Calculated properties

triclinic AlNi₂SiGe₂ (P1, triclinic) / HSEsol+SOC / calculated band gap 0.00 eV
SrCaW2O8 (P2) / hybrid DFT (HSE06) / calculated band gap 4.76 eV